Calculated properties

Task: estimate the HSE06 result for Cl4KNaSr in Imma.
Answer: computed minimum direct energy gap 6.15 eV and computed band gap including spin-orbit coupling 6.15 eV

Task: estimate the r2SCAN result for LaBi2F11 in Ibam.
Answer: main component V_zz of the EFG tensor at La 7.13 ×10²¹ V/m², η_Q(La) 0.11, absolute value of eQV_zz/h at the lanthanum nucleus 35.5 MHz, highest nuclear quadrupole resonance frequency of lanthanum 7.60 MHz, main component V_zz of the EFG tensor at Bi -4.53 ×10²¹ V/m² and η_Q(Bi) 0.05

Q: What does r²SCAN+U give for O24P6Sn2TiV3 in P1?
A: The density-of-states mass of conduction electrons is 6.5 m_0, the effective density of states at the conduction band edge at 300 K is 4.1e+20 cm⁻³, the energy separation to the next conduction band of the same spin is 0.05 eV, the energy separation to the opposite-spin conduction band minimum is 0.99 eV, the m*_DOS,h is 15 m_0 and the N_V (300 K) is 1.5e+21 cm⁻³.

Task: estimate the r²SCAN+rVV10 result for CoPd2Rb2S4 in Fmmm.
Answer: distance to the convex hull 21 meV per atom, cohesive energy 3.92 eV atom⁻¹ and mass density 4.48 g/cm³

Task: estimate the r2SCAN result for ordered Ba2Sn0.5Ge0.5 in C2/c.
Answer: formation energy from the elements -0.62 eV atom⁻¹

Task: estimate the r2SCAN result for AlRh2Sr2 in C2/c.
Answer: absorptive part of the interband relative permittivity at 0.5 eV 51, absorptive part of the interband relative permittivity at 0.75 eV 33, absorptive part of the interband relative permittivity at 1 eV 18, absorptive part of the interband relative permittivity at 1.25 eV 17, absorptive part of the interband relative permittivity at 1.5 eV 17 and absorptive part of the interband relative permittivity at 2 eV 17

Task: estimate the r2SCAN result for AuGa2MnRh4 in P4/mmm.
Answer: saturation magnetization 0.56 T and spin polarization at the Fermi level -46 %

Q: What does r2SCAN give for K2Na3O6Os in C2/m?
A: The net spin moment is 0.00 μ_B/atom.

Q: What does r²SCAN shifted to the HSE06 gap give for At2FrO6Rb in Pm?
A: The long-wavelength refractive index is 2.12, the ε_∞ is 4.50, the refractive index n (λ = 589 nm) is 2.23, the long-wavelength birefringence is 0.114, the 589 nm birefringence is 0.142 and the Abbe no. is 13.

Task: estimate the r2SCAN result for Sr6PtAu2 in Pnnm.
Answer: V/N 40.8 Å3/atom

Task: estimate the r2SCAN result for Cu5GaPt6 in Immm.
Answer: ρλ along the worst axis 10.4 ×10⁻¹⁶ Ω m²

Task: estimate the r²SCAN+rVV10 result for Cl4InNbO in C2.
Answer: V/N 23.6 Å3/atom

Task: estimate the r2SCAN result for SrLa2TiN4 in Cmcm.
Answer: formation energy from the elements -1.47 eV atom⁻¹

Q: What does r2SCAN give for Fe2PtRh in I4/mmm?
A: The maximum spin moment within an atomic sphere is 3.34 Bohr magnetons.

Task: estimate the HSE06 result for MgNiF5 in P21/c.
Answer: computed energy gap 3.52 eV

Q: What does r²SCAN+rVV10 give for NpRb2Se6U in Fm-3m?
A: The average QTAIM atomic volume of Rb is 29.6 Å3, the average QTAIM atomic volume of U is 18.6 Å3, the average QTAIM atomic volume of Np is 19.9 Å3 and the average QTAIM atomic volume of Se is 36.9 Å3.

Task: estimate the r2SCAN result for La2Pd2Si in C2/c.
Answer: real part of the dielectric constant at a wavelength of 633 nm 1.1 and absorptive part ε_2 of the complex permittivity for 633 nm light 21

Task: estimate the r2SCAN result for AgHf2NZr in P4/mmm.
Answer: number of electrons in occupied 2p states per N atom 4.1 and centre of gravity of the occupied N 2p states with respect to the Fermi energy -5.52 eV

Task: estimate the r2SCAN result for Ga2PtSc6 in Immm.
Answer: formation energy from the elements -0.66 eV atom⁻¹

Task: estimate the r2SCAN result for Ti3CuAl3Ge2 in P-62m.
Answer: number of electrons in occupied 4s states per Ge atom 1.2, centre of gravity of the occupied Ge 4s states with respect to the Fermi energy -9.84 eV, number of electrons in occupied 4p states per Ge atom 3.2 and centre of gravity of the occupied Ge 4p states with respect to the Fermi energy -3.91 eV

Task: estimate the r2SCAN result for Sr2Cu4GeAs3 in P-4m2.
Answer: absorption cross section per unit volume of a small sphere in water from 400 to 700 nm 18 μm²/μm³ and absorption cross section per unit volume of a small sphere in water from 700 to 1350 nm 8.8 μm²/μm³

Task: estimate the r2SCAN result for CuPt3Si4Sr2 in P-4m2.
Answer: absorptive part of the interband relative permittivity at 0.5 eV 68, absorptive part of the interband relative permittivity at 0.75 eV 51, absorptive part of the interband relative permittivity at 1 eV 33, absorptive part of the interband relative permittivity at 1.25 eV 25, absorptive part of the interband relative permittivity at 1.5 eV 19 and absorptive part of the interband relative permittivity at 2 eV 12

Q: What does r2SCAN give for GaRhTi2 in Cmmm?
A: The absorption cross section per unit volume of a small sphere in water from 400 to 700 nm is 14 μm²/μm³ and the absorption cross section per unit volume of a small sphere in water from 700 to 1350 nm is 5.1 μm²/μm³.

Task: estimate the r2SCAN result for As4Rh4Y3 in Immm.
Answer: absorptive part of the interband relative permittivity at 3 eV 14 and absorptive part of the interband relative permittivity at 5 eV 8.5

Q: What does r2SCAN give for Al6Fe6Zr in Immm?
A: The saturation magnetization is 0.78 T and the spin polarization at the Fermi level is -10 %.

Q: What does r2SCAN give for F5Li2NbO in C2?
A: The electron band mass is 24.00 m_0.

Task: estimate the r2SCAN result for CoCr2Ir5 in Amm2.
Answer: net spin moment 0.10 μ_B/atom

Q: What does r2SCAN give for CaGePt3 in P4mm?
A: The computed energy gap is 0.00 eV.

Q: What does r²SCAN+rVV10 give for C9H10NO9Tb in P-1?
A: The number of electrons in occupied 2p states per N atom is 3.7, the occupied N 2p band centre relative to the VBM is -6.48 eV, the number of electrons in occupied 1s states per H atom is 0.5, the occupied H 1s band centre relative to the VBM is -6.12 eV, the number of electrons in occupied 5d states per Tb atom is 1.2 and the occupied Tb 5d band centre relative to the VBM is -4.64 eV.

Q: What does r2SCAN give for Tl3PaF8 in Pm-3m?
A: The V/N is 19.3 Å3/atom.

Q: What does r2SCAN give for C4SSr5 in Cm?
A: The computed energy gap is 0.00 eV.

Task: estimate the r2SCAN result for NiSi2Y2 in C2/m.
Answer: net spin moment 0.13 μ_B/atom